crystal, symmetry, method, volume per atom [Å³ per atom]
HgSn4, P6/mmm, r²SCAN, 27.3
KPo4Te3, Pm-3m, r2SCAN+rVV10, 35.2
CrTiTaO6, P42nm, r2SCAN+U, 10.7
K4Ca(CN2)3, R-3m, r²SCAN, 16.5